Relaxed structures from a DFT study of a free-standing (001) film of 6 cation layers cut from polar orthorhombic (Pca21) HfO2; polar axis c, 1×2 cell, with 2 × (OH⁻ added on the positive face and H⁺ added on the negative face), doped with 1 Ta for Hf and 1 N for O per 52 Å² cell

They can include metastable forms, forms that only their symmetry keeps from distorting, and reference structures, such as a clean host or a free molecule. Many lattices were held, and may come from another functional. Learned potentials proposed many of the starting structures, and made any amorphous part.

A film (4 H, 23 Hf, 1 N, 49 O and 1 Ta atoms), relaxed in r2SCAN+rVV10:
78
Lattice="5.0147 0 0 0 10.4495 0 0 0 30.5" pbc="T T F"
H 1.516 1.925 7.003
O 2.138 1.29 7.389
O 2.691 4.145 7.44
H 3.452 4.764 7.392
O 4.648 5.979 8.064
O 0.591 8.6 8.14
O 0.282 3.211 8.274
O 4.36 0.601 8.679
Hf 3.517 2.449 8.685
Hf 1.18 4.899 8.733
Hf 1.174 10.405 8.772
Hf 4.037 7.684 8.879
O 2.359 6.501 9.72
O 2.765 9.151 9.743
O 2.165 1.336 9.989
O 2.678 3.864 9.975
O 0.408 4.626 10.656
O 4.696 7.196 10.661
O 0.47 9.797 10.712
O 4.501 2.109 10.787
Hf 3.701 0.257 11.096
Hf 1.505 8.05 11.134
Hf 3.619 5.358 11.187
Hf 1.309 2.793 11.279
O 2.335 6.591 12.368
O 2.827 9.196 12.355
O 2.307 1.346 12.454
O 2.724 3.993 12.475
O 4.641 5.86 13.046
O 4.655 0.647 13.069
O 0.51 8.456 13.067
O 0.435 3.276 13.174
Hf 3.691 2.411 13.693
Hf 1.355 5.066 13.734
Hf 3.763 7.66 13.655
Hf 1.381 10.261 13.659
O 2.377 6.464 14.911
O 2.807 9.075 14.949
O 2.328 1.229 14.954
O 2.762 3.849 14.975
O 4.661 1.939 15.545
O 4.722 7.125 15.481
O 0.443 9.785 15.524
O 0.443 4.579 15.641
Hf 1.4 7.993 16.148
Hf 3.724 0.169 16.188
Hf 1.375 2.771 16.201
Hf 3.693 5.419 16.219
O 2.339 6.612 17.443
O 2.346 1.379 17.459
O 2.757 3.98 17.477
O 2.787 9.23 17.603
O 0.395 8.462 17.864
O 4.729 0.755 17.964
O 0.391 3.291 18.099
O 4.638 5.971 18.131
Hf 3.685 2.413 18.698
Hf 1.343 5.079 18.668
Hf 1.306 10.231 18.685
Hf 3.759 7.74 18.851
O 2.664 3.818 19.935
O 2.277 6.4 19.933
O 4.837 9.43 19.935
O 2.344 1.189 19.973
O 2.372 9.073 20.365
O 4.732 1.71 20.74
O 0.191 4.4 20.737
O 4.606 7.021 20.757
Hf 1.472 2.789 21.24
Hf 3.759 0.076 21.262
Hf 3.398 5.302 21.272
Ta 1.028 8.077 21.421
O 2.115 7.011 22.414
O 0.093 9.391 22.442
O 2.515 3.991 22.452
N 2.253 1.104 22.647
H 1.54 0.438 22.955
H 2.614 1.534 23.497
